compound	case	theory	remark	activation barrier from the adsorbed state [eV]	relative energy of the transition state (zero = separated reactants) [eV]	activation energy of the reverse reaction starting from the adsorbed products [eV]
Cl-covered Si(111)	reaction H2(g) + Cl* → H* + HCl(g) (exchange with a surface group; the two bonds swap partners) at a surface Si atom, 1.15 nm² cell	HSE06-D3(BJ)//r2SCAN+rVV10 with a ωB97M-V cluster correction	not checked against measurements; a higher saddle may lie on the way	2.48	2.45	1.90